crystal, functional, formation energy with respect to the atom in crystalline silicon [eV], reaction energy ΔE for the diffusion step [eV]
"Si migration along the Si⁰–Si²⁺–O path at the Si(111)/SiO2 interface under -2.0% strain (model A, entry 28, Si–Si = 2.46 Å, ∠Si–O–Si = 136°)", HSE, 2.52, 1.00